DFT results

## tetragonal Ce3Ni2O6 [I4/mmm, No. 139]
r²SCAN-L results
density of states N(E) averaged over approximately EF ± 0.4 eV: 0.890 states/eV per atom
spin polarisation in the vicinity of the Fermi level: 68.74 %
maximum atom-resolved spin moment: 0.755 Bohr magnetons

## trigonal CaZnOS [P3m1, No. 156]
GW (G0W0 from HSE06) results
calculated bandgap energy: 4.6 eV
experimental value: CaZnOS (hexagonal, P63mc): band gap 3.7 eV